DFT results

Si-Si bond cleavage in SiH(SiH3)2-SiH3 (a cluster model of silicon) by HF2⁻ in aqueous solution, 1 M etchant, no further explicit water, direct path not via an adduct by ωB97M-V/C-PCM//B3LYP-D4 (remark: this method missed its lab check; B3LYP-D4 and ωB97M-V disagree, so the saddle may be misplaced; a lower path may exist; with so few waters the barrier may be far off) => ΔG‡ at 25 °C (maximum rise in G from the reactants or any prior minimum) 84.3 kJ/mol, log10 of the Eyring rate constant per bond (s⁻¹) at 25 °C and 1 M etchant -2.0
Ge–Ge bond breaking in GeH(GeH3)(OH)–GeH3 by F⁻ accompanied by NH4⁺ in aqueous medium, a molecular model of germanium, microsolvated by 3 additional H2O, c(preassociated etchant) = 1 mol/L, direct path without an adduct by ωB97M-V/C-PCM//B3LYP-D4 (remark: this method missed its lab check; ωB97M-V's barriers for Ge and SiGe are far above those from measured etch rates) => ΔG‡ at 25 °C (maximum rise in G from the reactants or any prior minimum) 127.3 kJ/mol, log₁₀(k_TST/s⁻¹) per bond (25 °C, [preassociated etchant] = 1 M) -9.5
aqueous Ga–As oxidation reaction between H2O2 and the Ga(OH)2(H2O)–AsH2 molecular cluster model of GaAs, 3 additional explicit water molecules, 1 M etchant, single-step oxidation, alternative to the lowest pathway found by ωB97M-V/C-PCM//B3LYP-D4 (remark: this method missed its lab check; probably too high, as this functional overestimates saddles with a long O-O bond; the metal has fewer neighbors than in many solids, so may react far more easily than its film; the metal may hold too few waters; ωB97M-V's barriers on metals are below measured ones) => ΔG‡ at 25 °C (maximum rise in G from the reactants or any prior minimum) 121.9 kJ/mol
the aqueous cleavage of the Si-Br bond of Si(SiH3)3-Br (a cluster model of silicon after a halogen's etch) by HF, 4 further explicit waters, etchant at 1 mol/L, associative path by LC-ωPBE-D3(BJ)/SMD//B3LYP-D4 (remark: this method missed its lab check; rough, as its top isn't a saddle) => ΔG‡ at 25 °C (maximum rise in G from the reactants or any prior minimum) 32.6 kJ/mol, log10 of the Eyring rate constant per bond (s⁻¹) at 25 °C and 1 M etchant 7.1
rupture of the Si–N linkage of Si(NH2)2(OH)-NH2, a molecular model of silicon nitride, by HF together with H3PO4 in aqueous medium, 1 M pre-complexed etchant, +3 explicit H2O, associative route, alternative to the lowest route found by ωB97M-V/SMD//B3LYP-D4 (remark: this method missed its lab check; ωB97M-V's Si-N barriers are far below those from measured etch rates) => ΔG‡ at 25 °C (maximum rise in G from the reactants or any prior minimum) 43.0 kJ/mol
Si-Si bond cleavage in Si(OH)3-SiF3 (a cluster model of silicon) by F⁻ in aqueous solution, with 3 extra explicit water molecules and 1 M etchant, via an associative route by LC-ωPBE-D3(BJ)/SMD//B3LYP-D4 (remark: this method missed its lab check) => ΔG‡ at 25 °C (maximum rise in G from the reactants or any prior minimum) 32.9 kJ/mol, log10 of the Eyring rate constant per bond (s⁻¹) at 25 °C and 1 M etchant 7.0
Si-N bond breaking by H3PO4(aq) in SiCN modeled as a SiF3-NHCH3 cluster, with 3 extra explicit water molecules and 1 M etchant, via an associative route other than the lowest route identified by PBE0-D3(BJ)/SMD//B3LYP-D4 (remark: this method missed its lab check; rough, as a constrained structure stands in for a saddle; ωB97M-V's Si-N barriers are far below those from measured etch rates) => ΔG‡ at 25 °C (maximum rise in G from the reactants or any prior minimum) 72.2 kJ/mol
reaction Si(OSiH3)(OH)2-OH + HO2⁻ (aq, Si-O cleavage, anion O-O bond kept, SiO2 cluster model), with 3 extra explicit water molecules and 1 M etchant, via an associative route by ωB97M-V/C-PCM//B3LYP-D4 (remark: this method missed its lab check) => ΔG‡ at 25 °C (maximum rise in G from the reactants or any prior minimum) 71.8 kJ/mol, log10 of the Eyring rate constant per bond (s⁻¹) at 25 °C and 1 M etchant 0.2
HF2⁻-induced splitting of the Si–N bond of the water-solvated silicon nitride cluster Si(OH)3-NH2, 1 further explicit water, 1 mol/L etchant, associative path other than the lowest one found by r2SCAN-D4/SMD//B3LYP-D4 (remark: this method missed its lab check; with so few waters the barrier may be far off; ωB97M-V's Si-N barriers are far below those from measured etch rates) => ΔG‡ at 25 °C (maximum rise in G from the reactants or any prior minimum) 38.0 kJ/mol
aqueous oxidation of the Si-Sb bond of SiH2(OH)-SbH2 (a cluster model of antimony-doped silicon) by peracetic acid, 3 additional explicit waters, etchant concentration 1 mol L⁻¹, via a stepwise oxidation mechanism, not the lowest route located by LC-ωPBE-D3(BJ)/SMD//B3LYP-D4 (remark: this method missed its lab check) => ΔG‡ at 25 °C (maximum rise in G from the reactants or any prior minimum) 105.4 kJ/mol
aqueous oxidation of the Si-H bond of Si-H at a corner of a ten-atom cage cut from silicon and capped with H, as on a (111) face (a cluster model of silicon) by H2O2 with HF, 3 extra waters included explicitly, relative to the preassociated etchant at 1 M, single-step oxidation path by r2SCAN-D4/SMD//B3LYP-D4 (remark: this method missed its lab check) => ΔG‡ at 25 °C (maximum rise in G from the reactants or any prior minimum) 103.0 kJ/mol, log₁₀(k_TST/s⁻¹) per bond (25 °C, [preassociated etchant] = 1 M) -5.3
H3PO4-assisted attack of water on SiF3-OZr(OH)3 (a cluster representing zirconium silicate) that breaks the Si–O bond in aqueous solution, with 3 extra explicit water molecules and 1 M etchant, via an associative route by ωB97M-V/SMD//B3LYP-D4 (remark: this method missed its lab check; the metal has fewer neighbors than in many solids, so may react far more easily than its film; the metal may hold too few waters; forms with a further bridge, which can be much lower, were left out) => ΔG‡ at 25 °C (maximum rise in G from the reactants or any prior on- or off-path minimum) 42.7 kJ/mol, log10 of the Eyring rate constant per bond (s⁻¹) at 25 °C and 1 M etchant 5.3
wet-etch reaction in which aqueous H3PO4 cleaves the P-O bond of PO(OH)2-OPO(OH)2 (a molecular model of phosphosilicate glass), with 3 extra explicit water molecules and 1 M etchant, via an associative route other than the lowest route identified by r2SCAN-D4/SMD//B3LYP-D4 (remark: this method missed its lab check) => ΔG‡ at 25 °C (maximum rise in G from the reactants or any prior minimum) 113.4 kJ/mol
aqueous Ge–Ge bond scission in the Ge model cluster Ge(GeH3)(OH)F–GeH3 by HF, with 3 extra explicit water molecules and 1 M etchant, via an associative route by ωB97M-V/C-PCM//B3LYP-D4 (remark: this method missed its lab check; ωB97M-V's barriers for Ge and SiGe are far above those from measured etch rates) => ΔG‡ at 25 °C (maximum rise in G from the reactants or any prior minimum) 150.1 kJ/mol, log10 of the Eyring rate constant per bond (s⁻¹) at 25 °C and 1 M etchant -13.5
Si-O bond breaking by H3PO4(aq) in SiO2 modeled as a Si(OH)3-OSi(OH)3 cluster, 1 further explicit water, etchant at 1 mol/L, a second alternative to the lowest path found, associative path by ωB97M-V/C-PCM//B3LYP-D4 (remark: this method missed its lab check) => ΔG‡ at 25 °C (maximum rise in G from the reactants or any prior minimum) 87.7 kJ/mol
Si-Si oxidation by ClO⁻(aq) at SiH(OH)-Si (edge of H-passivated Si10 cage, Si(100) cluster model), 3 additional explicit waters, etchant concentration 1 mol L⁻¹, via a stepwise oxidation mechanism, not the lowest route located by PBE0-D3(BJ)/SMD//B3LYP-D4 (remark: this method missed its lab check; only the oxidant's O transfer was searched, and its Cl transfer may be much faster) => ΔG‡ at 25 °C (maximum rise in G from the reactants or any prior minimum) 46.3 kJ/mol
Si-Ge bond-breaking step in wet etching of SiGe (modeled by the Si(OH)3-Ge(GeH3)3 cluster) by liquid water, microsolvated by 3 additional waters, in pure water, associative channel, not the lowest located by ωB97M-V/SMD//B3LYP-D4 (remark: this method missed its lab check; ωB97M-V's barriers for Ge and SiGe are far above those from measured etch rates) => ΔG‡ at 25 °C (maximum rise in G from the reactants or any prior minimum) 67.2 kJ/mol
aqueous GeH2(GeH3)-H + NH2O⁻ reaction (Ge–H scission in a cluster model of Ge), with 3 extra explicit water molecules and 1 M etchant, via an associative route by PBE0-D3(BJ)/SMD//B3LYP-D4 (remark: this method missed its lab check; ωB97M-V's barriers for Ge and SiGe are far above those from measured etch rates) => ΔG‡ at 25 °C (maximum rise in G from the reactants or any prior minimum) 123.2 kJ/mol, log10 of the Eyring rate constant per bond (s⁻¹) at 25 °C and 1 M etchant -8.8
aqueous oxidation of the Ge-Si bond of Ge(OH)-Si at a corner of a ten-atom cage cut from silicon and capped with H, as on a (111) face, with Si elsewhere (a cluster model of SiGe) by peracetic acid, 3 additional explicit water molecules, 1 M etchant, stepwise oxidation by ωB97M-V/C-PCM//B3LYP-D4 (remark: this method missed its lab check; ωB97M-V's barriers for Ge and SiGe are far above those from measured etch rates) => ΔG‡ at 25 °C (maximum rise in G from the reactants or any prior minimum) 81.3 kJ/mol, log10 of the Eyring rate constant per bond (s⁻¹) at 25 °C and 1 M etchant -1.4
Ge-H bond cleavage of cluster Ge(GeH3)3-H (Ge model) by HF2⁻(aq) with NH4⁺(aq), microsolvated by 3 additional H2O, c(preassociated etchant) = 1 mol/L, direct path without an adduct by ωB97M-V/SMD//B3LYP-D4 (remark: this method missed its lab check; ωB97M-V's barriers for Ge and SiGe are far above those from measured etch rates) => ΔG‡ at 25 °C (maximum rise in G from the reactants or any prior minimum) 132.8 kJ/mol, log₁₀(k_TST/s⁻¹) per bond (25 °C, [preassociated etchant] = 1 M) -10.5
Ge-Ge bond scission of the Ge model cluster GeH2(OH)-GeH3 by HF in the presence of H3O⁺ in water, microsolvated by 3 additional H2O, c(preassociated etchant) = 1 mol/L, direct path without an adduct by r2SCAN-D4/SMD//B3LYP-D4 (remark: this method missed its lab check; ωB97M-V's barriers for Ge and SiGe are far above those from measured etch rates) => ΔG‡ at 25 °C (maximum rise in G from the reactants or any prior minimum) 148.8 kJ/mol, log₁₀(k_TST/s⁻¹) per bond (25 °C, [preassociated etchant] = 1 M) -13.3
aqueous cleavage of the B-O bond of [BF3-OSiH3]⁻ (a cluster model of borosilicate glass) by acid hydrolysis with H3O⁺, direct reaction in 1 M etchant without forming an adduct, 3 extra explicit solvent waters by ωB97M-V/SMD//B3LYP-D4 (remark: this method missed its lab check) => ΔG‡ at 25 °C (maximum rise in G from the reactants or any prior minimum) 100.4 kJ/mol, log10 of the Eyring rate constant per bond (s⁻¹) at 25 °C and 1 M etchant -4.8, common logarithm of the per-bond second-order rate constant k2 in L mol⁻¹ s⁻¹ (Eyring theory, 25 °C, infinite dilution) -4.8
aqueous Si(GeH3)(OH)2-GeH3 + F⁻ reaction (Si–Ge cleavage, SiGe cluster model), 1 extra explicit H2O, 1 M etchant, associative mechanism by r2SCAN-D4/SMD//B3LYP-D4 (remark: this method missed its lab check; with so few waters the barrier may be far off; ωB97M-V's barriers for Ge and SiGe are far above those from measured etch rates) => ΔG‡ at 25 °C (maximum rise in G from the reactants or any prior minimum) 28.1 kJ/mol, log10 of the Eyring rate constant per bond (s⁻¹) at 25 °C and 1 M etchant 7.9
the aqueous oxidation of the In-Sb bond of InCl2(H2O)-SbH2 (a cluster model of InSb) by H2O2, 3 further explicit waters, etchant at 1 mol/L, multistep oxidation by r2SCAN-D4/SMD//B3LYP-D4 (remark: this method missed its lab check; the metal has fewer neighbors than in many solids, so may react far more easily than its film; the metal may hold too few waters; ωB97M-V's barriers on metals are below measured ones) => ΔG‡ at 25 °C (maximum rise in G from the reactants or any prior minimum) 71.9 kJ/mol, log10 of the Eyring rate constant per bond (s⁻¹) at 25 °C and 1 M etchant 0.2
the aqueous cleavage of the W-O bond of WO2(OH)-OWO2OH (a cluster model of WO3) by HF2⁻, 3 further explicit waters, etchant at 1 mol/L, an alternative to the lowest path found, a path on which the metal first binds the new group by PBE0-D3(BJ)/SMD//B3LYP-D4 (remark: this method missed its lab check; the metal has fewer neighbors than in many solids, so may react far more easily than its film; the metal may hold too few waters; ωB97M-V's barriers on metals are below measured ones; forms with a further bridge, which can be much lower, were left out) => ΔG‡ at 25 °C (maximum rise in G from the reactants or any prior minimum) 52.4 kJ/mol
Si–Ge bond cleavage in SiH2(GeH3)-GeH3 (a cluster model of SiGe) by OH⁻ in aqueous solution, no extra explicit waters, [etchant] = 1 mol/L, by an associative mechanism by PBE0-D3(BJ)/SMD//B3LYP-D4 (remark: this method missed its lab check; with so few waters the barrier may be far off; ωB97M-V's barriers for Ge and SiGe are far above those from measured etch rates) => ΔG‡ at 25 °C (maximum rise in G from the reactants or any prior minimum) 31.4 kJ/mol, log10 of the Eyring rate constant per bond (s⁻¹) at 25 °C and 1 M etchant 7.3
the aqueous cleavage of the Si-O bond of SiF3-OSi(OH)3 (a cluster model of SiO2) by HF2⁻, 4 further explicit waters, etchant at 1 mol/L, associative path by ωB97M-V/SMD//B3LYP-D4 (remark: this method missed its lab check) => ΔG‡ at 25 °C (maximum rise in G from the reactants or any prior minimum) 21.5 kJ/mol, log10 of the Eyring rate constant per bond (s⁻¹) at 25 °C and 1 M etchant 9.0
the aqueous cleavage of the Si-C bond of Si(OH)2-CH2 in the ring Si(OH)2CH2(SiH2CH2) (a cluster model of SiC or SiCO) by HF, 3 further explicit waters, etchant at 1 mol/L, associative path by r2SCAN-D4/SMD//B3LYP-D4 (remark: this method missed its lab check) => ΔG‡ at 25 °C (maximum rise in G from the reactants or any prior minimum) 83.9 kJ/mol, log10 of the Eyring rate constant per bond (s⁻¹) at 25 °C and 1 M etchant -1.9
Si–N bond cleavage in water of the SiON model cluster Si(OSiH3)(NH2)2–NHSiH3 by OH⁻ accompanied by N(CH3)4⁺, 1 M pre-complexed etchant, +3 explicit H2O, associative route, alternative to the lowest route found by ωB97M-V/C-PCM//B3LYP-D4 (remark: this method missed its lab check; ωB97M-V's Si-N barriers are far below those from measured etch rates) => ΔG‡ at 25 °C (maximum rise in G from the reactants or any prior minimum) 62.5 kJ/mol
Si(SiH3)F2-SiH3 + HO2⁻ reaction in water (Si–Si bond oxidation, silicon cluster model), 6 additional explicit water molecules, 1 M etchant, stepwise oxidation by PBE0-D3(BJ)/SMD//B3LYP-D4 (remark: this method missed its lab check; another of the molecules may react from a side branch more easily) => ΔG‡ at 25 °C (maximum rise in G from the reactants or any prior minimum) 24.2 kJ/mol, log10 of the Eyring rate constant per bond (s⁻¹) at 25 °C and 1 M etchant 8.6
the aqueous cleavage of the Si-H bond of Si-H on the dimer of a nine-atom cage cut from Si(100) and capped with H (a cluster model of silicon) by NH2O⁻, 3 further explicit waters, etchant at 1 mol/L, an alternative to the lowest path found, associative path by ωB97M-V/SMD//B3LYP-D4 (remark: this method missed its lab check) => ΔG‡ at 25 °C (maximum rise in G from the reactants or any prior minimum) 77.4 kJ/mol
the aqueous oxidation of the Cd-Te bond of Cd(OH)(H2O)2-TeH (a cluster model of CdTe) by H2O2, 3 further explicit waters, etchant at 1 mol/L, a second alternative to the lowest path found, multistep oxidation by r2SCAN-D4/SMD//B3LYP-D4 (remark: this method missed its lab check; rough, as a constrained structure stands in for a saddle; the metal has fewer neighbors than in many solids, so may react far more easily than its film; the metal may hold too few waters; ωB97M-V's barriers on metals are below measured ones) => ΔG‡ at 25 °C (maximum rise in G from the reactants or any prior minimum) 49.8 kJ/mol